Simulation summary

Q: What does r²SCAN give for alpha-Nd2S3?
A: The mean on site force constant (Nd) is 125 N/m and the mean on site force constant (S) is 101 N/m.

Task: estimate the r²SCAN result for TiRhBi [F-43m].
Answer: mean on site force constant (Ti) 126 N/m, mean on site force constant (Rh) 179 N/m and mean on site force constant (Bi) 190 N/m

Q: What does r2SCAN+U+rVV10 give for Fr3Fe2Cl9 [P6_3/mmc]?
A: The mean on site force constant (Fr) is 30 N/m, the mean on site force constant (Fe) is 153 N/m and the mean on site force constant (Cl) is 67 N/m.

Task: estimate the r²SCAN result for kagome FeSn.
Answer: mean on site force constant (Fe) 132 N/m and mean on site force constant (Sn) 125 N/m

Task: estimate the r²SCAN result for Ni3AuSi6 [R-3m].
Answer: mean on site force constant (Ni) 235 N/m, mean on site force constant (Au) 107 N/m and mean on site force constant (Si) 168 N/m

Q: What does r2SCAN+U give for MgMn(CO3)2 [R-3]?
A: The mean on site force constant (Mg) is 156 N/m, the mean on site force constant (Mn) is 129 N/m, the mean on site force constant (C) is 915 N/m and the mean on site force constant (O) is 408 N/m.

Task: estimate the r²SCAN result for Al2Ge2O7 [C2/c].
Answer: mean on site force constant (Al) 380 N/m, mean on site force constant (Ge) 611 N/m and mean on site force constant (O) 320 N/m

Q: What does r²SCAN give for RhRuF6 [R-3]?
A: The mean on site force constant (Rh) is 517 N/m, the mean on site force constant (Ru) is 533 N/m and the mean on site force constant (F) is 159 N/m.

Task: estimate the r2SCAN+rVV10 result for Y2ScIn3Se6 [C2/m].
Answer: mean on site force constant (Y) 120 N/m, mean on site force constant (Sc) 101 N/m, mean on site force constant (In) 21 N/m and mean on site force constant (Se) 80 N/m

Task: estimate the r²SCAN result for GeS2 [I-42d].
Answer: mean on site force constant (Ge) 259 N/m and mean on site force constant (S) 151 N/m

Q: What does r2SCAN+rVV10 give for I-phase Cu2MoS4?
A: The mean on site force constant (Cu) is 105 N/m, the mean on site force constant (Mo) is 483 N/m and the mean on site force constant (S) is 168 N/m.

Task: estimate the r²SCAN result for Sr2Mn2OSe2F2 [I4/mmm].
Answer: mean on site force constant (Sr) 97 N/m, mean on site force constant (Mn) 95 N/m, mean on site force constant (O) 127 N/m, mean on site force constant (Se) 82 N/m and mean on site force constant (F) 74 N/m

Task: estimate the r²SCAN result for Yb2RuH6 [Fm-3m].
Answer: mean on site force constant (Yb) 85 N/m, mean on site force constant (Ru) 433 N/m and mean on site force constant (H) 76 N/m

Q: What does r²SCAN give for TaMnCoAl [F-43m]?
A: The mean on site force constant (Ta) is 284 N/m, the mean on site force constant (Mn) is 246 N/m, the mean on site force constant (Co) is 199 N/m and the mean on site force constant (Al) is 177 N/m.

Q: What does r²SCAN give for MgO [P6_3mc]?
A: The mean on site force constant (Mg) is 220 N/m and the mean on site force constant (O) is 213 N/m.

Q: What does r²SCAN give for KCu(CO3)F [Pmc2_1]?
A: The mean on site force constant (K) is 52 N/m, the mean on site force constant (Cu) is 219 N/m, the mean on site force constant (C) is 886 N/m, the mean on site force constant (O) is 406 N/m and the mean on site force constant (F) is 78 N/m.